{"compound": "SrSbO2F", "space_group": "P21/m", "method": "r2SCAN", "average volume per atom [A^3/atom]": 18.9}
{"compound": "monoclinic Ba₂CuPO", "space_group": "P2₁/m, No. 11", "method": "r2SCAN", "average volume per atom [A^3/atom]": 23.7}
{"compound": "Ce3Cm5N8", "space_group": "R-3m", "method": "r2SCAN", "shortest Ce–N bond length [Å]": 2.51, "minimum Cm–N interatomic distance [Å]": 2.53}
{"compound": "monoclinic Rb₃SbCl₆", "space_group": "P2₁/c, No. 14", "method": "r²SCAN+rVV10", "n(Rb 4p) per atom summed over filled states": 6.0, "occupied Rb 4p band centre relative to the VBM [eV]": -9.53, "n(Sb 5s) per atom summed over filled states": 2.0, "occupied Sb 5s band centre relative to the VBM [eV]": -6.87, "n(Sb 5p) per atom summed over filled states": 1.9, "n(Cl 3p) per atom summed over filled states": 5.6}